1. gaseous CuS⁺, triplet, cation of: copper monosulfide: ωB97M-V//ωB97X-D3(BJ) (remark: the singlet is spin-contaminated, so the true gap is probably about twice this) singlet–triplet splitting ΔEST (singlet minus triplet, no ZPE) 0.42 eV